First-principles data

(100)-oriented Si₀.₅Ge₀.₅ with a bare surface (tilted dimers, p(2×2) superstructure), Cl atom (bonded to Hf, and to Si of the surface; one of 2 alike) of intact adsorbed HfCl4, surface concentration Γ = 0.82 nm⁻² by r2SCAN+rVV10 (remark: one random arrangement of the alloy) => chlorine–hafnium bond length 2.53 Å, length of the Cl-Si bond to the substrate 2.31 Å, height along the surface normal, measured from the adsorbate-free slab's topmost heavy atom 1.4 Å
SiO₂(101) (α-cristobalite, single SiOH: 4.9 nm⁻²), C atom (in a molecule with no bond to the surface; bonded to 3 H and N; one of 4 alike) of intact adsorbed Mo(NtBu)2(NMe2)2, surface concentration Γ = 0.61 nm⁻² by r2SCAN ΔSCF on r2SCAN+rVV10 geometries (remark: not checked against measurements) => C 1s binding energy shift with respect to C bonded to 3 H and N in vapour-phase Mo(NtBu)2(NMe2)2 0.48 eV, initial-state part of the C 1s shift (relative to C bonded to 3 H and N in gaseous Mo(NtBu)2(NMe2)2) 1.06 eV, final-state (screening) part of the C 1s shift (relative to C bonded to 3 H and N in gaseous Mo(NtBu)2(NMe2)2) -0.58 eV
breaking of the Hf-O bond by HF(aq) in hafnium silicate modeled as the cluster Hf(OSiH₃)₂(OH)-OSiH₃, 3 additional explicit waters, etchant concentration 1 mol/L, via initial coordination of the entering group to the metal by ωB97M-V/SMD//B3LYP-D4 (remark: this method missed its lab check; includes the metal's uptake of water; the metal may hold too few waters; forms with a further bridge, which can be much lower, were left out) => relative Gibbs energy of the post-reaction complex (25 °C, separated reactants as zero) -69.5 kJ mol⁻¹
oxygen vacancy (V_O) in the vicinity of the SiO₂/Si(110) interface, 2-coordinated site (all Si) in amorphous SiO₂, 2.4 Å away from interface 1 by TASK (remark: one site in one model; one charge is only metastable; the same calculation in HSE06 missed its lab check) => (+1/0) charge transition level above the Si VBM -3.03 eV